First-principles data

amorphous SiO2 with 4.1 OH per nm², etch step (*O)2SiF2 + H2O(g) + H2O(g) → (*O)SiF2(OH) + *OH + H2O(g) (H2O breaking the Si-O back bond, with a second H2O as the proton's relay; once the site has reacted with 1 HF), at the Si that starts bonded to F at 1.57, F at 1.58, O at 1.60 and O at 1.61 Å, whose 1.61 Å bond breaks, 1.45 nm² cell by RPBE//r2SCAN+rVV10 (remark: not checked against measurements; one patch of a glass that a learned potential made; one site of one small amorphous model; the surface is metastable, as it has a lower form) => simultaneous adsorption energy of both reactant molecules (below zero when bound) -0.72 eV, ΣE(isolated products) − ΣE(isolated reactants) -0.32 eV